DFT results

According to r2SCAN+rVV10, a B1-MgO/B1-ZnO (110) superlattice (1 + 1 cation planes per period, cell relaxed to zero stress, P4/mmm) (remark: not checked against measurements) has an average length of the bonds to magnesium of 2.113 Å, a minimum bond length around Mg of 2.111 Å, a Mg-site ECoN of 6, a greatest distance of any Mg atom from its ideal site of 0.00 Å, an average length of the bonds to zinc of 2.113 Å and a minimum bond length around Zn of 2.111 Å.